According to PBEsol on HSE06 geometries, Ca on Al's site next to a vacancy of N in wurtzite AlN (P63mc) (charge +1, spin 1/2, about Cs symmetry, nucleus: N with 4 Al at 1.82 to 1.90 Å, 1.82 Å from the atom with the most spin, mean of 2 alike) has an isotropic ¹⁴N hfcc of 5.78 MHz, a ¹⁴N dipolar HFCC A_dip (A∥ = A_iso + 2A_dip) of 1.61 MHz, a ¹⁴N quadrupole coupling constant e²qQ/h of 0.17 MHz and a local spin population from Voronoi analysis of 0.033 electrons.
According to PBEsol on HSE06 geometries, the complex formed by a substitutional beryllium impurity at the gallium site and a substitutional zinc impurity at the gallium site in gallium(III) nitride (GaN) (charge -1, spin 1/2, about C1 symmetry, nucleus: N with 1 Be at 1.81 Å, 2 Ga at 1.95 to 1.96 Å and 1 Zn at 2.30 Å, with the most spin) has an isotropic ¹⁴N hfcc of 12.4 MHz, a ¹⁴N dipolar HFCC A_dip (A∥ = A_iso + 2A_dip) of 20.2 MHz, a ¹⁴N quadrupole coupling constant e²qQ/h of 2.76 MHz and a local spin population from Voronoi analysis of 0.436 electrons.
At the r2SCAN on HSE06 geometries level, the complex formed by a boron-on-nitrogen antisite and a substitutional magnesium impurity at the boron site in hexagonal boron nitride (at the measured lattice, charge +2, spin 1/2, about Cs symmetry, nucleus: N with 4 B at 1.53 to 1.62 Å, 1.62 Å from the atom with the most spin) (remark: in a test radical the isotropic part was over 25% off the all-electron value) shows an isotropic ¹⁴N hfcc of 12.1 MHz and a ¹⁴N dipolar HFCC A_dip (A∥ = A_iso + 2A_dip) of 1.73 MHz.